Simulation summary

With HSE06 hybrid DFT, we obtain for the (11-20) surface of CsCaSbBr6 in P312 (7.3 Å film) an electron affinity (EA) of 3.60 eV.
Calculations on the (001) face of orthorhombic potassium cyanide in Pmmn (film thickness 15.8 Å) with HSE06 hybrid DFT yield an electron affinity (EA) of 1.07 eV.
Calculations on the (101̄0) face of ScGaAl₂O₆ in P3̄m1 (film thickness 10.9 Å) with r²SCAN+rVV10 yield an electron affinity (EA) of 3.30 eV.
Calculations on a neutral vanadium-on-I antisite (next to 1 Cd and 2 V) in a sheet of VCdI₄ (36-atom simulation cell) with HSE06 hybrid DFT (remark: doubtful) yield an electron affinity (EA) of 3.68 eV.
Calculations on a neutral Si vacancy in a sheet of SiTe2 (24-atom cell) with PBEsol+D3(BJ) yield an electron affinity (EA) of 3.83 eV.
Calculations on the (100) surface of Fr2AgAuCl6 in I4/mmm (3.6 Å film) with r²SCAN+rVV10 yield an electron affinity (EA) of 4.85 eV.
Calculations on the (010) face of Ba₂N₂F in C2/c (film thickness 8.2 Å) with HSEsol (remark: doubtful: this k-mesh is coarse for a metal) yield an electron affinity (EA) of 0.94 eV.
Calculations on a sheet of MoSTe in Pmmn (2 layers) with DFT-LDA yield an electron affinity (EA) of 4.29 eV.
Calculations on the (010) face of La₂YScO₆ in P2₁/c (film thickness 8.9 Å) with r2SCAN meta-GGA yield an electron affinity (EA) of 1.84 eV.
With TASK, we obtain for a two-dimensional (2D) nanosheet of Mo₂S₃Te in Pmc2₁ (layer number N = 1) (remark: doubtful) an electron affinity (EA) of 4.54 eV.
With HSE06 hybrid DFT, we obtain for the (100) face of Ac₄CoCl₅ in Immm (film thickness 4.0 Å) (remark: doubtful: this k-mesh is coarse for a metal) an electron affinity (EA) of 2.47 eV.
With HSE12, we obtain for a sheet of Hf3SSe2Te3 an electron affinity (EA) of 4.55 eV.
Calculations on the (112̄0) face of MgBe₂P₂ in P3̄m1 (film thickness 10.9 Å) with LAK yield an electron affinity (EA) of 3.52 eV.
With DFT (PBEsol), we obtain for Nb_Re in a sheet of ZrReS₄ (site fraction 1/6) an electron affinity (EA) of 5.66 eV.
Calculations on the (100) face of Sn₂Ge₃C in Imm2 (film thickness 3.9 Å) with HSE06 hybrid DFT yield an electron affinity (EA) of 3.88 eV.
With BEEF-vdW, we obtain for a two-dimensional (2D) nanosheet of Re₂SeTe₃ in P1̄ (layer number N = 1) an electron affinity (EA) of 4.00 eV.
Calculations on the (010) surface of Mg2Zn2S3Te in Cm (4.0 Å film) with r2SCAN meta-GGA yield an electron affinity (EA) of 2.86 eV.
Calculations on the (101̄0) face of Rb₂LiRhBr₆ in P3̄m1 (film thickness 12.6 Å) with DFT (PBEsol) yield an electron affinity (EA) of 3.70 eV.
Calculations on a two-dimensional (2D) nanosheet of Y₂GeCl₂ in R3̄m (2 layers thick) with r2SCAN meta-GGA yield an electron affinity (EA) of 4.03 eV.
With SOGGA, we obtain for a two-dimensional (2D) nanosheet of MnTa₂F₁₂ in P1̄ (layer number N = 1) an electron affinity (EA) of 4.14 eV.
With r²SCAN+D3(BJ), we obtain for a two-dimensional (2D) nanosheet of PdTeI₂ in P2₁/m (2 layers thick) an electron affinity (EA) of 5.54 eV.
With MS2, we obtain for the (112̄0) face of KLi₂As in R3̄m (film thickness 11.0 Å) an electron affinity (EA) of 2.97 eV.
With r²SCAN+rVV10, we obtain for the (010) face of Bi₂Se₂Te in Immm (film thickness 8.7 Å) an electron affinity (EA) of 4.94 eV.
In the lab, SnO2 (P42/mnm) shows an electron affinity of 4.8 eV. With vdW-DF-cx, we obtain for the (110) face of alpha-PbO2-type stannic oxide (film thickness 11.0 Å) an electron affinity (EA) of 5.99 eV.
Calculations on the (101̄1) face of Na₂ThAs₂ in P3̄m1 (film thickness 17.2 Å) with HSE06 hybrid DFT yield an electron affinity (EA) of 4.07 eV.
Calculations on the (110) face of SrYAgSSe₂ in Cmcm (film thickness 3.9 Å) with r²SCAN+rVV10 yield an electron affinity (EA) of 3.47 eV.
With MS-B86bl, we obtain for a (100) film of Rb3NiO2 (about 9 Å thick) an electron affinity (EA) of 1.22 eV.
With rev-vdW-DF2, we obtain for the (100) face of titanium(II) sulfide (TiS) in I4₁md (film thickness 11.2 Å) an electron affinity (EA) of 4.57 eV.
Calculations on a (100) film of BaMgAsF (about 11 Å thick (on the ordered crystal's own axes), with P for the outermost As) with HISS yield an electron affinity (EA) of 2.01 eV.
Calculations on the (010) surface of Cs2OsO2F4 in C2/m (9.5 Å film) with HSE06 hybrid DFT yield an electron affinity (EA) of 3.50 eV.
With r2SCAN meta-GGA, we obtain for the (112̄0) face of CaAl2Si2-type BaMg₂As₂ (film thickness 13.4 Å) an electron affinity (EA) of 2.46 eV.
Calculations on the (010) face of LaTaN₂O in Pmc2₁ (film thickness 11.3 Å) with optB88-vdW yield an electron affinity (EA) of 3.55 eV.